Computed values

With HSE06, we obtain for the (100) surface of BeZn3S4 (space group I-42m) (7.8 Å film) a theoretical band gap of 2.08 eV.